rev-vdW-DF2 run on low-cristobalite SiO2(101) (single-silanol coverage: 4.9 nm⁻²), band of the twist of SiH2 bonded to I and O (mixed with the rock of SiH2 bonded to I and O; one mode per cell) at the reacting site after the step O-H* + SiH2I2 → O-SiH2I* + HI, 1.6 nm² cell (remark: not checked against measurements; the product may have lower forms) finished: infrared intensity per cell for polarization perpendicular to the surface = 8.1 km/mol
rev-vdW-DF2 run on Si(001)-(2×1):H surface (termination intact outside the sites involved), band of the antisymmetric deformation of SiH3 bonded to Si (4 modes per cell) at the reacting site after the step Si2H6(g) → SiH3* + SiH3* (at the two atoms of one dimer (bare Si and bare Si)), 2.4 nm² cell (remark: not checked against measurements; the product may have lower forms) finished: infrared intensity per cell for polarization perpendicular to the surface = 4.9 km/mol